Computed values

NH3* + F* → NH2* + HF* over Ir(111) at an F precoverage of 7.8 per nm², periodic surface cell of 1.03 square nanometres | rev-vdW-DF2 (remark: this method missed its lab check on clean surfaces' barriers; a lower path, on which other bonds change too, may exist) | barrier height from the separately adsorbed reactants 1.78 eV | transition-state destabilisation relative to the clean surface, both energies referenced to the gas (positive = less stable) -0.35 eV
reaction Ru(C2H5)Cp(CO)2* + O* → Ru(C2H5)Cp(CO)* + CO2* on Ru(0001) | optB88-vdW//rev-vdW-DF2 (remark: the same calculation in rev-vdW-DF2 missed its lab check; the saddle is only one stage's, and another may be higher; DFT didn't follow the whole path) | barrier height from the separately adsorbed reactants 1.53 eV